Simulation summary

Q: What does r²SCAN+rVV10 give for the etch step *AlCl2 + HCl(g) → *AlCl2-Cl + H (on 1 Cl) (HCl splitting its H-Cl bond; once the site has reacted with 2 HCl) on clean alpha-Al₂O₃ (11̄02) (1.22 nm² slab model) (remark: so low a frequency is only rough)?
A: The lower limit of the transition-state imaginary vibrational frequency is 90 cm-1.

Q: What does r²SCAN+rVV10 give for the etch step (*Ge)GeF3 → *GeF + GeF2(g) (GeF2 leaving) on hydrogen-terminated germanium (111) with one Ge-H bond per top-layer atom (1.25 nm² slab model) (remark: so low a frequency is only rough)?
A: The lower limit of the transition-state imaginary vibrational frequency is 141 cm-1.

Task: estimate the r²SCAN+rVV10 result for the reaction Si-H* + P(NMe2)3 → Si-P(NMe2)2* + HNMe2 (ligand exchange on a hydrogen-ended surface) on Si(100)-(2×1), with one H on each dimer atom (1.18 nm² cell) (remark: so low a frequency is only rough).
Answer: lower limit of the transition-state imaginary vibrational frequency 35 cm-1

Q: What does r²SCAN+rVV10 give for the etch step *Mg + *OH + HF(g) → *Mg-F + H2O(g) (HF turning OH into H2O) on hydroxylated MgO(111), with 13.1 bridging OH per nm² (0.91 nm² cell) (remark: the saddle may be that of another motion; so low a frequency is only rough)?
A: The lower limit of the transition-state imaginary vibrational frequency is 58 cm-1.

Q: What does r²SCAN+rVV10 give for the reaction O-VOCl2* + H2O + H2O → O-VOCl(OH)* + HCl + H2O (co-reactant's ligand exchange; following O-H* + VOCl3 → O-VOCl2* + HCl; the grafted V is bonded to one O of the surface) on hydroxylated α-cristobalite SiO₂(101) with 4.9 single silanols per nm² (lateral cell area of 1.63 nm²)?
A: The lower limit of the transition-state imaginary frequency is 34 cm-1.

Task: estimate the r²SCAN+rVV10 result for the etch step (*Ge)2SiCl2 + H(g) → (*Ge)SiHCl2 + *Ge• (H• breaking the Si-Ge back bond, from the Si side; once the site has reacted with 1 Cl2) on Si0.5Ge0.5(100)-(2×1), with one Cl on each dimer atom (at a site with one Si that starts bonded to Cl at 2.03, Cl at 2.09, Ge at 2.37 and Ge at 2.43 Å, whose 2.43 Å bond breaks, 1.22 nm² cell) (remark: includes the strain of a crowded layer; one random arrangement of the alloy; the saddle may be that of another motion; so low a frequency is only rough).
Answer: lower limit of the transition-state imaginary vibrational frequency 123 cm-1